Calculations on a (11-20) film of MgSiAs2 (about 10 Å thick (on the ordered crystal's own axes), with P for the outermost As) with GGA-PBEsol yield a mean nearest-neighbour distance of 2.339 Å, a distance between the outermost atomic planes of 8.850 Å and a distance from a substituted site to the nearest host atom in the film of 2.115 Å.
With GGA-PBEsol, we obtain for the (10-10) face of InMg5 in #189 (19.2 Å thick layer) a mean nearest-neighbour distance of 3.110 Å, a height difference between the highest and lowest nuclei in the film of 17.47 Å and a shortest nearest-neighbor distance of 3.081 Å.
Calculations on the (11-20) face of ZnMgSe2 in #160 (12.2 Å thick layer) with GGA-PBEsol yield a mean nearest-neighbour distance of 2.445 Å, a height difference between the highest and lowest nuclei in the film of 10.80 Å and a shortest nearest-neighbor distance of 2.371 Å.
Calculations on an atomically thin sheet of Mo2NbTaSe8 with GGA-PBE yield a mean nearest-neighbour distance of 2.566 Å, a distance between the outermost atomic planes of 3.361 Å, a cell length a of 6.813 Å, a unit-cell edge length b of 11.81 Å, a mean separation ⟨d⟩ between niobium and its 6 closest neighbors of 2.597 Å and a mean separation ⟨d⟩ between tantalum and its 6 closest neighbors of 2.589 Å.